At the DFT-r2SCAN level, substitutional N on an O site with added F near the amorphous HfO2/amorphous In2O3 interface (5.5 Å deep in a-In2O3, measured from interface 1) (remark: one site in one model; a metastable level in HSE06; the glass itself may hold the carrier; includes a wider rearrangement of the stack; an unsure charge correction; its depth differs with its charge; the same calculation in HSE06 missed its lab check) shows a (+5/+4) charge transition level above the VBM of amorphous In2O3 of 0.07 eV.